Calculated properties

r²SCAN+SOC gives holes in AgInTe2 in I-42d (remark: The undoped crystal's own electrons and holes change the coefficient by 10 μV/K or more up to 10¹⁸ per cm³ at 600 K and up to 10¹⁹ at 900 K, and the second set's often at heavier doping and lower temperature too. Those values, of which some even have their sign reversed, hang on the gap, and on giving electrons and holes the same relaxation time. r2SCAN usually makes a gap too narrow. HSE06 gives these bands a gap of 0.79 eV) a Seebeck coefficient (1e+18 cm⁻³ doping, 300 K) of 416 uV/K, a Seebeck coefficient (1e+19 cm⁻³ doping, 300 K) of 237 uV/K, a Seebeck coefficient (1e+20 cm⁻³ doping, 300 K) of 100 uV/K and a Seebeck coefficient (1e+21 cm⁻³ doping, 300 K) of 30 uV/K. DFT (r2SCAN) gives SrGeO3 in P212121 an electron–LO-phonon coupling constant αe of 2.64, an electron polaron binding energy Ep of 131 meV, an electron-polaron mass m_pol of 0.71 m_0 and an average energy of the polar longitudinal-optic modes of 48 meV.